First-principles data

With DFT (PBEsol), we obtain for MgZnTe2 (P3m1) (+3% (11-20) biaxial strain) (remark: doubtful) a static dielectric constant of 10.3.
With DFT (LDA), we obtain for Hf2ZrCN2 (Imm2) a density of states within about 0.2 eV of the Fermi level of 0.261 states/eV per atom.
With DFT (r2SCAN), we obtain for CuRhAl (Pmmm) a density of states within about 0.2 eV of the Fermi level of 0.364 states/eV per atom and a mean Fermi velocity of 7.404 10⁵ m/s.
Calculations on FeCoB (Ima2) with DFT (LDA) yield a density of states within about 0.2 eV of the Fermi level of 0.849 states/eV per atom, a spin polarisation near the Fermi level of -29.88 % and a largest spin moment on one atom of 1.771 μB.
Calculations on SnO2 (I4/m) with HSE06@PBE yield a calculated smallest direct gap of 3.392 eV. In the lab, SnO2 (P42/mnm) shows a band gap of 3.7 eV (n-type).
Calculations on Au7Cu3 (C2) ((100) biaxial strain, ε∥ = +3%, ε⊥ = 0) with DFT (PBE) yield a mean in-plane stress, positive in tension of 6.960 GPa.
With DFT (PBEsol), we obtain for cubic Na3Sb (Fm-3m) a bulk modulus of 23 GPa.
Calculations on GeSi4C5 (R3m) with PET-OMat-S (machine-learned potential) yield an elastic constant C44 of 148.7 GPa, a Poisson's ratio (Hill average) of 0.163, a Vickers hardness (empirical estimate) of 26.22 GPa, a longitudinal speed of sound in a polycrystal of 10.70 km/s, a transverse speed of sound in a polycrystal of 6.794 km/s and an elastic Debye temperature of 1006 K.
With DFT (r2SCAN), we obtain for Cs6Ni2O5 (C2/m) a magnetic moment of 0.00 μB per atom.
Calculations on W2TeO9 (Cmmm) with DFT (PBEsol) yield a lattice constant a of 7.395 Å, a lattice constant b of 12.69 Å, a lattice constant c of 3.804 Å, a density of 5.948 g/cm³, a mean distance to the nearest neighbour of 1.903 Å and a shortest distance from O to its first shell of neighbours of 1.902 Å.
Calculations on α-BiB3O6 (C2) (-2.4% uniaxial strain along [001]) with DFT (r2SCAN) yield a static dielectric constant of 8.5. When unstrained BiB3O6 (α, C2) is measured, the static permittivity is 13.8 (single crystal, 298 K, eps33 component, constant stress, impedance method).
Calculations on La2AgZn (P4/mmm) with PET-OMat-S (machine-learned potential) yield a bulk modulus of 45 GPa.